{"formula": "low-density a-InGaZnO₄ model with ρ = 4.75 g·cm⁻³", "case": "In atom (bonded to 4 O; to 5 O without the defect; 2.37 Å from the defect) at an O vacancy holding one H (charge +1; as H on metal; the missing O was bonded to 2 In and 1 Ga; nearest metals Ga at 1.7 Å, In at 2.0 Å, In at 2.4 Å, Ga at 3.3 Å and Zn at 3.8 Å)", "xc": "r²SCAN", "remark": "such values missed their lab check, which had only other elements; a learned potential made the glass", "¹¹⁵In quadrupolar coupling constant C_Q [MHz]": -413, "electric field gradient asymmetry parameter": 0.82}